DFT results

GGA-PBEsol gives ZrGeO₄ (Pmn2₁) (remark: doubtful) a cell parameter along the b axis of 6.185 Å and a c of 9.101 Å. GGA-PBE predicts that the N_O defect (site 2 of 4) in Ag₂PdP₂O₇ (C2/c) (1 in every 14 substituted) has a cell parameter along the b axis of 5.632 Å, a c of 8.444 Å, a mean dopant-site bond length (CN = 2) of 1.624 Å and a volume change per atom of -1.860 %. PBE+D3(BJ) gives the Bi_S defect in Hg₃S₂Se (C2) (1 in every 8 substituted) (remark: doubtful) a cell parameter along the b axis of 4.199 Å, a c of 9.665 Å and a volume change per atom of 2.629 %. GGA-PBE gives a nanosheet of GeSe (remark: doubtful) a cell parameter along the b axis of 4.295 Å. GGA-PBE predicts that F substituting for O (site 1 of 3) in a sheet of PAsO4 (1 in 16) (remark: doubtful) has a cell parameter along the b axis of 7.931 Å. GGA-PBE gives the Mg_Mn defect (site 2 of 2) in Li₂Mn₃NbO₈ (C2/m) (1 in every 6 substituted) a cell parameter along the b axis of 6.090 Å, a mean dopant-site bond length (CN = 6) of 2.105 Å and a volume change per atom of -0.991 %. GGA-PBE predicts that the Cd_Al defect (site 1 of 4) in Al₇PAs₆ (Cm) (1 in every 14 substituted) (remark: doubtful) has a cell parameter along the b axis of 28.37 Å. PBE+D3(BJ) predicts that Ti2WMoS8 (Pmm2) (remark: doubtful) has a cell parameter along the b axis of 11.81 Å. rev-vdW-DF2 gives the Sb_Se defect (site 2 of 5) in Se₅S (P1) (6.67% Sb substitution) a cell parameter along the b axis of 6.410 Å, a c of 6.606 Å, a mean dopant-site bond length (CN = 2) of 2.688 Å and a volume change per atom of -0.273 %. r²SCAN predicts that HfWO5 (Pmc21) (remark: doubtful) has a cell parameter along the b axis of 10.51 Å. GGA-PBEsol gives the In_Hg defect in HgSO₄ (Pmn2₁) (25% In substitution) a cell parameter along the b axis of 4.873 Å, a c of 4.909 Å, a mean dopant-site bond length (CN = 4) of 2.146 Å and a volume change per atom of 3.273 %. r²SCAN predicts that SnWO5 (Pmc21) (remark: doubtful) has a cell parameter along the b axis of 11.83 Å. GGA-PBE gives Se substituting for P in Cs2TiPS (P2/m) (1 in 5) a cell parameter along the b axis of 11.78 Å, a mean dopant-site bond length (CN = 4) of 2.799 Å and a volume change per atom of 2.215 %. GGA-PBEsol gives SiO₂ (Ima2) (remark: doubtful) a cell parameter along the b axis of 8.643 Å. GGA-PBE gives Ba₂NaAgCu₂O₄ (P1̄) (remark: doubtful) a cell parameter along the b axis of 6.391 Å and a c of 6.793 Å. GGA-PBE gives the Au_Pt defect in Na₂Pt (Cmcm) (+1.5% biaxial strain in the (101̄0) plane, 1/8 doping) (remark: doubtful) a cell parameter along the b axis of 8.566 Å. GGA-PBEsol gives the Zn_Hg defect (site 2 of 2) in edgarbaileyite (Hg₆Si₂O₇) (1 in every 12 substituted) (remark: doubtful) a cell parameter along the b axis of 7.617 Å. PBE+D3(BJ) predicts that Se₂S (C2) (remark: doubtful) has a cell parameter along the b axis of 4.196 Å. GGA-PBE predicts that the Al_Cd defect (site 2 of 2) in CdTe (C2) (-1.5% biaxial strain in the (101̄0) plane, 1/12 doping) has a cell parameter along the b axis of 4.535 Å, a c of 10.28 Å, a mean dopant-site bond length (CN = 4) of 2.775 Å and a volume change per atom of -0.563 %. r²SCAN gives Mg₃ZnTe₂Se₂ (Cmmm) (remark: doubtful) a cell parameter along the b axis of 11.58 Å. r²SCAN predicts that F substituting for O (next to 1 Ti and 1 W) in TiWO5 (Pmn21) (10% F) (remark: doubtful) has a cell parameter along the b axis of 3.764 Å and a volume change per atom of -0.316 %. GGA-PBEsol gives Ga5As4Sb (Cm) (remark: doubtful) a cell parameter along the b axis of 4.072 Å. GGA-PBEsol predicts that PdSeS (P2₁/c) has a cell parameter along the b axis of 5.639 Å, a c of 5.743 Å, a mass per unit volume of 6.192 g cm⁻³, a mean NN distance of 2.289 Å, a cell angle beta (conventional cell) of 91.54 deg and a mean interatomic distance between palladium and its 4 nearest neighbouring atoms of 2.404 Å. GGA-PBE predicts that K₂NaLiAu₄S₄ (Imm2) (remark: doubtful) has a cell parameter along the b axis of 14.01 Å.